Calculated properties

compound & symmetry & system & method & remark & result \\
\hline
WCu$_2$Te$_4$ & I$\bar{4}$2m, no. 121 & - & r²SCAN+rVV10 and r²SCAN & - & elastic tensor component C$_{11}$ 69.5 GPa; elastic tensor component C$_{12}$ 15.2 GPa; elastic tensor component C$_{13}$ 12.0 GPa; elastic tensor component C$_{33}$ 33.1 GPa; elastic tensor component C$_{44}$ 12.9 GPa; elastic tensor component C$_{66}$ 25.7 GPa \\
RuNaK$_2$F$_6$ & P2$_1$/c, no. 14 & - & DFT (r2SCAN) & - & Ru a-axis RMS displacement at 298 K 0.086 Å; b-axis RMS displacement of Ru at 298 K 0.086 Å; rms thermal displacement of Ru atoms parallel to c at 298 K 0.085 Å; F a-axis RMS displacement at 298 K 0.153 Å; b-axis RMS displacement of F at 298 K 0.154 Å; rms thermal displacement of F atoms parallel to c at 298 K 0.153 Å \\
Ba$_3$OSe$_2$ & C2/c, no. 15 & - & r²SCAN+rVV10 & - & maximum phonon wavenumber 422 1/cm; frequency of the uppermost LO branch as q → 0 422 1/cm; average phonon frequency ⟨ω⟩ 128 1/cm; Debye temperature from the first moment of the phonon density of states 246 K; largest gap in the vibrational density of states (VDOS) 78 1/cm; zero-point vibrational energy 23.8 meV atom⁻¹ \\
BiFeB$_2$O$_6$ & R$\bar{3}$, no. 148 & - & r²SCAN+U & - & single-axis rms displacement u$_{rms}$ (Bi, 298 K) 0.078 Å; single-axis rms displacement u$_{rms}$ (Fe, 298 K) 0.068 Å; single-axis rms displacement u$_{rms}$ (B, 298 K) 0.074 Å; single-axis rms displacement u$_{rms}$ (O, 298 K) 0.088 Å \\
Ga$_2$Sr$_3$As$_4$ & C2/c, no. 15 & at T = 300 K & r²SCAN+rVV10 & - & 50% quantile of the κ$_L$-weighted phonon frequency distribution for a 100 nm grain size 45 1/cm; 90% quantile of the κ$_L$-weighted phonon frequency distribution for a 100 nm grain size 120 1/cm \\
Ca$_4$N$_2$S & Cmcm, no. 63 & - & r²SCAN + SOC & - & thermoelectric power of the undoped crystal parallel to the a axis at 900 K -53 μV K⁻¹; undoped b-axis Seebeck coefficient at 900 K -664 μV K⁻¹; Seebeck coefficient S$_c$ of the undoped material at 900 K -735 μV K⁻¹ \\
Y3AgSiS7 & P63 & at 300 K & DFT (r2SCAN) & - & lattice thermal conductivity (k$_L$) 1.7 W/mK; phonon thermal conductivity of the isotopically pure crystal 1.8 W/mK; lattice thermal conductivity κ$_L$ for 100 nm grains 1.4 W/mK; thermal diffusivity α (lattice only) 0.96 mm²/s; volumetric heat capacity at constant volume 1.80 MJ/(m³ K); anharmonic linewidth/frequency (heat-capacity-weighted, %) 2.6 \\
Li8NbO6 & P-1 & at 300 K & DFT (r2SCAN) & - & heat-carrier mean free path (median) 19 nm; median phonon group velocity (heat-carrying modes) 4.6 km s⁻¹; median lifetime of heat-carrying phonons 3.6 ps \\
Pd5AlSi & P4/mmm & - & DFT (r2SCAN) & - & room-temperature resistivity 12.0 uOhm cm \\
Pd$_3$S & Cmcm, no. 63 & - & DFT (r2SCAN) & - & thermal expansion coefficient along the a axis at room temperature 22.0 ×10⁻⁶ K⁻¹; α$_b$ (300 K) 7.9 ×10⁻⁶ K⁻¹; lattice thermal expansion coefficient (1/c)(dc/dT) at room temperature 3.3 ×10⁻⁶ K⁻¹ \\
SnLi$_2$Se$_3$ & Cc, no. 9 & - & r²SCAN+rVV10 and r²SCAN & - & frequency of the strongest IR mode 357 1/cm; IR intensity of the most intense mode 167 km/mol; combined IR intensity of all vibrational modes 1474 km/mol; frequency of the highest polar LO mode 398 1/cm \\
Ag2FeSnSe4 & Pmn21 & at 300 K & r²SCAN+rVV10 & - & 50% quantile of the κ$_L$-weighted phonon frequency distribution for a 100 nm grain size 34 1/cm; 90% quantile of the κ$_L$-weighted phonon frequency distribution for a 100 nm grain size 83 1/cm \\
AlIn$_2$P$_3$ & I$\bar{4}$m2, no. 119 & - & DFT (r2SCAN) & - & electronic contribution to the dielectric constant 8.73; lattice contribution to the static dielectric constant 2.69; optical refractive index 2.95; double refraction 0.010; below-bandgap Fresnel reflectance 0.244; α$_{el}$ 24.6 Å³ per formula unit \\
HgGeSe & P3m1, no. 156 & conduction electrons & r²SCAN + SOC & The undoped crystal's own electrons and holes change the coefficient by 10 μV/K or more up to 10¹⁹ per cm³ at 300 K, up to 10¹⁹ at 600 K and up to 10²⁰ at 900 K, and the second set's often at heavier doping and lower temperature too. Those values hang on the gap, and on giving electrons and holes the same relaxation time. r2SCAN usually makes a gap too narrow. HSE06 gives these bands a gap of 0.20 eV & absolute Seebeck coefficient S(T = 300 K) at doping level N = 1e+18 cm⁻³ -98 μV K⁻¹; absolute Seebeck coefficient S(T = 300 K) at doping level N = 1e+19 cm⁻³ -225 μV K⁻¹; absolute Seebeck coefficient S(T = 300 K) at doping level N = 1e+20 cm⁻³ -91 μV K⁻¹; absolute Seebeck coefficient S(T = 300 K) at doping level N = 1e+21 cm⁻³ -31 μV K⁻¹ \\
TaAg$_2$KSe$_4$ & Ama2, no. 40 & - & r²SCAN and r²SCAN+rVV10 & - & electronic contribution to the dielectric constant 5.00; optical refractive index 2.24; double refraction 0.122; below-bandgap Fresnel reflectance 0.146; α$_{el}$ 31.8 Å³ per formula unit; frequency of the highest polar LO mode 284 1/cm \\
MnZnGeO$_4$ & Pnma, no. 62 & - & r²SCAN+U and PBEsol+U & - & electronic contribution to the dielectric constant 4.06; lattice contribution to the static dielectric constant 6.74; optical refractive index 2.01; double refraction 0.099; below-bandgap Fresnel reflectance 0.113; α$_{el}$ 9.91 Å³ per formula unit \\
AgScC$_2$O$_6$ & C2/c, no. 15 & - & hybrid DFT (HSE06) & - & electronic contribution to the dielectric constant 3.26; optical refractive index 1.81; double refraction 0.111; below-bandgap Fresnel reflectance 0.083; α$_{el}$ 11.3 Å³ per formula unit \\
Zn2GaTaN4 & Pmn21 & - & DFT (r2SCAN) & - & maximum phonon wavenumber 832 1/cm; frequency of the uppermost LO branch as q → 0 825 1/cm; average phonon frequency ⟨ω⟩ 376 1/cm; Debye temperature from the first moment of the phonon density of states 720 K; largest gap in the vibrational density of states (VDOS) 143 1/cm; zero-point vibrational energy 69.8 meV atom⁻¹ \\
Ag3VO4 & C2/c & - & DFT (r2SCAN) & has imaginary modes & most imaginary phonon frequency -17 1/cm; maximum phonon wavenumber 827 1/cm; frequency of the uppermost LO branch as q → 0 827 1/cm \\
TiCr$_2$Sr$_3$O$_9$ & C2, no. 5 & - & r²SCAN+U and PBEsol+U & signs depend on the cell's orientation & piezo constant e34 0.16 C/m2; piezo constant e36 0.05 C/m2 \\
ordered CdSn$_{0.5}$Si$_{0.5}$P$_2$ & I$\bar{4}$, no. 82 & - & DFT (r2SCAN) & signs depend on the cell's orientation & electro-optic coefficient r$_{41}$ -3.75 pm/V; electro-optic coefficient r$_{63}$ -3.66 pm/V; electro-optic coefficient r$_{51}$ 0.88 pm/V; electro-optic coefficient r$_{13}$ 0.78 pm/V \\
In$_2$ZnTe$_4$ & P$\bar{4}$2m, no. 111 & - & r²SCAN and r²SCAN+rVV10 & - & frequency of the highest polar LO mode 196 1/cm \\
Zn$_3$CaF$_8$ & Cm, no. 8 & - & DFT (r2SCAN) & - & Raman shift of the strongest line 97 1/cm; % of total integrated Raman intensity in the dominant peak 20; Raman efficiency dS/dΩ of the most intense line 5.5 ×10⁻⁹ per cm per sr; total Raman scattering efficiency S 27 ×10⁻⁹ per cm per sr; mean ε$_∞$ 2.24 \\
Cu$_2$BaSe$_2$ & I4/mmm, no. 139 & - & HSE06 + SOC & - & intrinsic S at T = 600 K (DOS scattering model) -385 μV K⁻¹; intrinsic S at T = 900 K (DOS scattering model) -457 μV K⁻¹ \\